Simulation summary

With ωB97M-V//ωB97X-D3(BJ), we obtain for gaseous NbCl4(NCMe) (name: (acetonitrile)tetrachloroniobium) (remark: not checked against measurements) an adiabatic ionization energy of 7.23 eV.

With ωB97M-V//ωB97X-D3(BJ), we obtain for gaseous Ti(OMe)4(NHMe2) (name: (dimethylamine)tetramethoxotitanium) (remark: not checked against measurements; DFT may falsely share the charge between the ion's pieces) an adiabatic ionization energy (the cation is in loosely held pieces) of 7.54 eV.